PtNi3Ge4 (R3, rhombohedral) / PBEsol / formation energy from the elements: -0.23 eV per atom
MoRe3 (P6_3/mmc, hexagonal) / PBE / formation energy from the elements: 0.13 eV per atom
Au2Bi2SnSb (Pmm2, orthorhombic) / PBE / formation energy from the elements: -0.01 eV per atom
InB2N2P (Amm2) / LDA (remark: doubtful: it includes the strain energy of another functional's geometry) / formation energy from the elements: -0.11 eV per atom
InAlP2 (R-3m, rhombohedral) / PBE (remark: doubtful: it includes the strain energy of another functional's geometry) / formation energy from the elements: -0.16 eV per atom
W2Ti2S3Se5 (P3m1, trigonal) / PBE+D3(BJ) / formation energy from the elements: -0.88 eV per atom
Sc2InGaO6 (R3, rhombohedral) / PW91 (remark: doubtful: it includes the strain energy of another functional's geometry) / formation energy from the elements: -2.61 eV per atom
Ge4C (Imma) / r2SCAN (remark: doubtful: it includes the strain energy of another functional's geometry) / formation energy from the elements: 0.64 eV per atom